First-principles data

| formula | symmetry | system | theory | remark | result |
|---|---|---|---|---|---|
| Zr6AlO | R-3 | neutral Al vacancy, 32-atom cell | r2SCAN+D3(BJ)-ATM | - | D(E) averaged from about 0.4 eV below to about 0.4 eV above EF 0.932 states/eV per atom |
| Al₂Co₉Nb | P4/mmm, #123 | - | GGA-PBEsol | - | D(E) averaged from about 0.4 eV below to about 0.4 eV above EF 1.313 states/eV per atom; spin polarization near EF -55.33 %; largest local spin magnetic moment μ_spin 1.446 μ_B |
| PtCaGeSi₂ | I4mm, #107 | - | HISS | - | D(E) averaged from about 0.4 eV below to about 0.4 eV above EF 0.219 states/eV per atom |
| MgLa2Ni3Sb4 | P-4m2 | neutral Sb vacancy (site 1 of 3), 30-atom cell | r2SCAN+rVV10 | - | D(E) averaged from about 0.4 eV below to about 0.4 eV above EF 0.389 states/eV per atom |
| Zn₅YMg₇ | Cm, #8 | neutral V_Mg (next to 6 Mg, 2 Y and 4 Zn), 26-atom cell | rev-vdW-DF2 | - | D(E) averaged from about 0.4 eV below to about 0.4 eV above EF 0.386 states/eV per atom |
| Bi₂YLa | R3̄m, #166 | neutral Liᵢ, 28-atom cell | HSE | - | D(E) averaged from about 0.4 eV below to about 0.4 eV above EF 0.141 states/eV per atom |
| Sn₄AuAg₃ | Cmce, #64 | - | GGA-PBEsol | - | D(E) averaged from about 0.4 eV below to about 0.4 eV above EF 0.350 states/eV per atom; mixing enthalpy with respect to P63/mmc AuSn and P63/mmc AgSn -5.149 meV atom⁻¹ |
| TaSiTe | P4/nmm, #129 | Br_Te, 1 in 8 | HSE | - | D(E) averaged from about 0.4 eV below to about 0.4 eV above EF 0.383 states/eV per atom |
| Al₄IrYSi₂ | P4/mmm, #123 | - | LDA | - | D(E) averaged from about 0.4 eV below to about 0.4 eV above EF 0.320 states/eV per atom |
| Ni₂Cu₂IrTa | Imm2, #44 | - | WC | - | D(E) averaged from about 0.4 eV below to about 0.4 eV above EF 0.748 states/eV per atom |
| Mo2Se3Te | P-1 | - | r2SCAN+SOC | - | D(E) averaged from about 0.4 eV below to about 0.4 eV above EF 0.270 states/eV per atom |
| Sc6ZnIn | P4/mmm | Hg substituting for Zn, 1 in 4 | HSE | - | D(E) averaged from about 0.4 eV below to about 0.4 eV above EF 1.109 states/eV per atom |
| SnGe₂ | Cm, #8 | In_Sn (next to 1 Ge and 3 Sn), 1 in 12 | GGA-PBEsol | doubtful: the average over energy may be far from the value at the Fermi level itself, and can even change the other way | D(E) averaged from about 0.4 eV below to about 0.4 eV above EF 0.130 states/eV per atom |
| InPd₁₄Mg | P4/mmm, #123 | neutral V_Pd (site 4 of 5), 32-atom cell | HISS | - | D(E) averaged from about 0.4 eV below to about 0.4 eV above EF 0.626 states/eV per atom |
| VNb₂CN₂ | Pm, #6 | P_C (site 1 of 2), 1 in 4 | GGA-PBEsol | - | D(E) averaged from about 0.4 eV below to about 0.4 eV above EF 0.451 states/eV per atom |
| Pt₂SSe₃ | P3m1, #156 | Br_Se (site 1 of 3), 3.7% Br | SCAN | - | D(E) averaged from about 0.4 eV below to about 0.4 eV above EF 0.258 states/eV per atom |